Compound; Space group; System; measured; Functional; Remark; Conduction band minimum below the vacuum level [eV]
TiSnO₄; Cmmm; (010) facet, O termination above TiSnO₂, from the bulk band edges; -; r2SCAN; -; 5.29
alpha-Tb₂Si₂O₇; -; (011̄) facet, O termination above TbO₂, from the bulk band edges; -; HSE06; 4f levels left out; 1.08
LaCrO₃; Pnma; (100) facet, 2 O termination above La, from the bulk band edges; -; HSE06; -; 1.82
Cu2O; I41/amd; (001) surface, ending in Cu over O, from the bulk band edges; Cu2O (cuprite, Pn-3m): electron affinity 3.1 eV (300 K, approximate value); r2SCAN; -; 4.58